DFT results

At the DFT (LDA) level, ordered Hf0.75Ti0.25O2 (Cmmm) shows a crystal density of 8.592 g/cm3 and a mean nearest-neighbour (NN) spacing of 1.991 Å.
According to DFT (r2SCAN), cubic Cs3AlF6 (Fm-3m) has an electron effective mass m* of 0.44 m_e.
According to DFT (PBEsol), La2ScAlO6 (I4/m) (keeping the Lu2ScAlO6 lattice) has a mean nearest-neighbour (NN) spacing of 1.968 Å and an avg. NN distance at the La site (4 neighbors) of 2.413 Å.
According to DFT (PBE), Be2NiMgAl2 (Pm) (P = 12 GPa) (remark: doubtful: the cells may differ in a second way, such as a distortion that only some of them made, so their differences needn't come from the stated change) has a mean nearest-neighbour (NN) spacing of 2.244 Å and an avg. NN distance at the Mg site (12 neighbors) of 2.676 Å.
At the hybrid DFT (HSE06) level, ordered TlAlS0.5Se1.5 (P3m1) (uniaxially strained by -2.4% along [1-100]) shows a calculated band-gap energy of 1.26 eV.
At the SevenNet-0 (machine-learned potential) level, Mg5HgO6 (Cmmm) (P = 5 GPa) shows a cell volume per atom of 10.5 Å³ per atom.
At the GFN1-xTB (tight binding) level, W6Mo (R-3) shows a cell volume per atom of 17.2 Å³ per atom.
At the DFT (PBEsol) level, MgZnSnO4 (Imma) (ε_biax = +1% in the (001) plane) shows an E_strain of 1.158 meV/atom and an average in-plane stress (tensile positive) of 1.693 GPa.
At the PET-MAD-S 1.6 (machine-learned potential) level, Ta2ZrC3 (P-3m1) shows a cell volume per atom of 11.7 Å³ per atom.
At the DFT (PBE) level, a sheet of MnFeBr4 (+1% uniaxial strain in its plane, at right angles to a shortest lattice vector) (remark: doubtful: it includes the strain energy of another functional's geometry) shows an E_strain of -1.832 meV/atom.
According to DFT (PBE), Au4PbSiSb4 (Amm2) has a cell volume per atom of 26.8 Å³ per atom.
According to DFT (PBE), MgBeSe4 (P21/c) has a calculated minimum direct energy gap of 1.341 eV.